Computed values

formula & case & theory & remark & molecular adsorption energy (negative if bound) [eV] \\
\hline
methylated amorphous SiO2 (a model of SiOCH), with 2.8 Si-CH3 and 1.4 OH per nm² & iodoethane adsorbed, 1.45 nm² cell & HSE06-D3(BJ)//r²SCAN+rVV10 & not checked against measurements; one patch of a glass that a learned potential made; the slab may have a lower form & -0.70 \\